Computed values

monoclinic CoPtCu (C2/m); BEEF-vdW; net magnetic moment μ 0.64 Bohr magnetons per atom
orthorhombic CdHgZn4Se2Te4 (C222), superlattice with a 2 + 2 repeat; HISS; calculated E_gap 0.69 eV
orthorhombic Ni2BC (Amm2), superlattice with a 1 + 1 repeat; PET-OMat-S (machine-learned potential); Debye temperature derived from elastic moduli 480.7 K
cubic Lu3InC (Pm-3m); r²SCAN; volume per atom 21.7 Å3/atom